Crystal  Symmetry  Method  Remark  Calculated band gap [eV]
CH₈N₃O₃P  No. 4  DFT-HSE06  -  7.29
C₃H₈NO₆PZn  No. 14  DFT-HSE06  -  6.78
ZrCrCuSe₄  No. 74  DFT-r2SCAN  -  0.07
V₄Zn₂O₉  No. 2  DFT-HSE06  -  0.68
C20H18CdN2O10  P-1  DFT-HSE06  -  3.08
Ca3LaRh2  C2/m  DFT-r2SCAN  -  0.00
GaPdMgSr  No. 160  DFT-r2SCAN  -  0.00
InAuAg  No. 129  DFT-r2SCAN  -  0.00
YYbCl₆  No. 5  r2SCAN+rVV10  -  0.80
Nd7MnBr12  R-3  r2SCAN+rVV10  4f levels left out  0.22
BiRh₃  No. 221  DFT-HSE06  -  0.00
Ni₃K₂Se₄  No. 69  DFT-r2SCAN  -  0.57